Nb-W-Mo compound Nb2WMo4 (space group Fmm2, no. 42), pressurized to 2 GPa by r²SCAN -> d_max from W to its first coordination shell 3.227 Å, volumetric change -0.783 %
Rh-Al compound Rh5Al3 (space group Cmmm, no. 65) by r²SCAN -> lattice parameter a 6.378 Å, unit cell dimension b 8.293 Å, unit cell dimension c 4.093 Å, ρ_calc 9.135 g/cm³, average distance from each atom to its closest neighbor 2.563 Å, shortest Al–neighbor distance in the first coordination shell 2.500 Å
ordered In2.5Ga0.5Te4 (space group I-4, no. 82), +1.5% axial strain in the [001] direction by r²SCAN -> lattice parameter a 10.12 Å, unit cell dimension c 9.143 Å, ρ_calc 5.903 g/cm³, average distance from each atom to its closest neighbor 2.816 Å, shortest In–neighbor distance in the first coordination shell 2.838 Å, d_max from In to its first coordination shell 3.268 Å
PbCr2O5 (space group P21/m) by HSE (remark: not the ground state; doubtful) -> orientationally averaged effective hole mass (harmonic average) 2.800 m_0